Calculated properties

[GGA-PBEsol] S2Se3Zn5 (No. 8), substitutional Ga impurity at the Zn site (site 3 of 3), site fraction 1/15 (remark: doubtful: the moment doesn't fit the electron count, so bands are partly filled on this k-mesh): net spin moment of the cell = 0.555 μB, largest spin moment on one atom = 0.127 μB
[HSE] Ag2MnCl5 (P1), neutral Mn-on-Ag antisite (4-fold site), 32-atom cell (remark: doubtful): calculated widest gap near the Fermi level = 1.285 eV